{"compound": "Ga dangling bond back-bonded to three N atoms near the interface of SiO₂ on the polar faces of Al₀.₂₅Ga₀.₇₅N", "system": "0.6 Å into the Al0.25Ga0.75N from interface 1, the metal face, (0001), of Al0.25Ga0.75N against SiO2, total charge 0, reaction: among the atoms of Ga-H + H′2, a step that breaks Ga-H and H-H and forms Ga-O and H-H", "method": "HSE06 + transition-state theory with a kT/h prefactor", "remark": "one path at one site in one model; a more direct path may be much lower; the H2 is bound to the site; not checked against measurements", "log10 of the forward rate constant (s⁻¹) from the ZPE-corrected barrier at 125 °C": 5.6, "log10 of the forward rate constant (s⁻¹) from the ZPE-corrected barrier at 400 °C": 8.8}
{"compound": "non-crystalline In–Ga–Zn oxide with [In]:[Ga]:[Zn] = 3:1:1", "system": "O atom (bonded to 4 In; 2.62 Å from the defect) at interstitial H (charge +1; as a hydroxyl; nearest metals In at 2.6 Å, Ga at 2.7 Å, In at 2.7 Å, In at 2.9 Å and In at 3.0 Å)", "method": "LAK on r²SCAN geometries", "remark": "such values missed their lab check; a learned potential made the glass", "C_Q (e²qQ/h) of ¹⁷O [MHz]": -3.14}
{"compound": "3C-gallium monophosphide", "system": "Os_Ga, charge 0, spin 1/2, about C3v symmetry, nucleus: P with 1 Os at 2.27 Å and 3 Ga at 2.37 to 2.40 Å, 2.27 Å from the atom with the most spin, mean of 3 alike", "method": "PBEsol on HSE06 geometries", "remark": "the isotropic part lacks core polarization; in a test radical the isotropic part was over 25% off the all-electron value", "isotropic ³¹P hyperfine coupling constant [MHz]": -6.89, "³¹P anisotropic hyperfine coupling constant b (A∥ = a + 2b) [MHz]": 6.32}
{"compound": "reaction Ir(EtCp)(cod)* → Ir(cyclo[C(CHCH3)CHCHCHCH])(cod)* + H* on Ir(211) precovered with 7.7 O per nm²", "system": "1.82 nm² cell, cod: 1,5-cyclooctadiene", "method": "RPBE//rev-vdW-DF2", "remark": "any barrier to entering the layer is left out", "transition-state level on the energy profile, with the gas-phase reactant as zero [eV]": 0.92}